According to DFT-r2SCAN, Nb on the Sc site (site 2 of 3) in RhRu4Sc5 (P4/mmm, No. 123) (1/20 substitution) has a lattice constant a of 3.195 Å, a lattice constant c of 15.95 Å, a mean distance from the doped site to its 8 nearest neighbours of 2.710 Å and a change in volume per atom of -0.224 %.